crystal	system	functional	Hirshfeld spin population on the amido ligand
gaseous TiCl3(NH2)⁺	doublet, cation of: amidotrichlorotitanium	ωB97X-D3(BJ)	0.92